DFT results

| Formula | Symmetry | System | Theory | Thermopower at 300 K for a doping level of 1e+18 cm⁻³ [μV/K] | Thermopower at 300 K for a doping level of 1e+19 cm⁻³ [μV/K] | Thermopower at 300 K for a doping level of 1e+20 cm⁻³ [μV/K] | Thermopower at 300 K for a doping level of 1e+21 cm⁻³ [μV/K] |
|---|---|---|---|---|---|---|---|
| orthorhombic GeO8Ti3 | C222 | conduction-band electrons | r2SCAN + spin-orbit coupling | -577 | -380 | -193 | -46 |